DFT results

At the PBE level, Mg2In4GaSn (P4/mmm) shows a V/N of 24.6 Å³/atom.
According to r2SCAN+U+rVV10, cubic AgMnCl<sub>3</sub> (Pm-3m) has a V/N of 23.4 Å³/atom.